{"compound": "beta-NbH", "system": "(110) face, top layer a half-occupied layer of Nb, then NbH₂", "method": "r2SCAN meta-GGA", "electron work function [eV]": 4.07}
{"compound": "tetragonal Fe₃Co", "space_group": "I4/mmm", "system": "(101) face, top layer Fe, then Fe, Fe, Fe and Co", "method": "r2SCAN meta-GGA", "electron work function [eV]": 4.03}
{"compound": "rhombohedral CuGaTe₂", "space_group": "R3m", "system": "(0001) face, top layer Te, then Ga", "method": "r²SCAN+rVV10", "electron work function [eV]": 4.28}
{"compound": "tetragonal YCoNiSi₂", "space_group": "I4̄m2", "system": "(101) face, top layer Y, then Co", "method": "r2SCAN meta-GGA", "electron work function [eV]": 2.47}
{"compound": "orthorhombic Ta₂Ge", "space_group": "Pnma", "system": "(210) face, top layer Ge, then Ta", "method": "r2SCAN meta-GGA", "electron work function [eV]": 4.46}
{"compound": "tetragonal Mn₂FeAl₃", "space_group": "P4/mmm", "system": "(100) face, top layer a half-occupied layer of Mn₂Fe, then 3 Al", "method": "r2SCAN meta-GGA", "electron work function [eV]": 4.15}
{"compound": "orthorhombic VCrB₃", "space_group": "Cmcm", "system": "(001) face, top layer VCrB₃, then VCrB₃", "method": "r2SCAN meta-GGA", "electron work function [eV]": 5.12}
{"compound": "tetragonal LaCuSb₂", "space_group": "P4/nmm", "system": "(100) face, top layer LaCuSb₂, then LaCuSb₂", "method": "r²SCAN+rVV10", "electron work function [eV]": 3.81}